compound & symmetry & system & theory & result \\
\hline
W$_3$GeSi$_5$ & Fmm2, #42 & (010) face, 6.8 Å thick film & PBEsol & mean nearest-neighbour distance 2.522 Å; distance between the top and bottom atomic planes of the slab 4.746 Å; shortest nearest-neighbor distance 2.495 Å \\
ZrTiSi$_4$ & Amm2, #38 & (010) face, 3.6 Å thick film & PBE & mean nearest-neighbour distance 2.434 Å; distance between the top and bottom atomic planes of the slab 4.870 Å; shortest nearest-neighbor distance 2.331 Å \\
face-centered cubic ruthenium & - & (001) face, 3.7 Å thick film & LDA & mean nearest-neighbour distance 2.471 Å; distance between the top and bottom atomic planes of the slab 1.616 Å; shortest nearest-neighbor distance 2.471 Å \\
HfSSe & P3m1, #156 & 2D form, layer count 3 & PBE+D3(BJ) & mean nearest-neighbour distance 2.586 Å; thickness between the outermost atoms 14.94 Å; average interlayer spacing 5.945 Å \\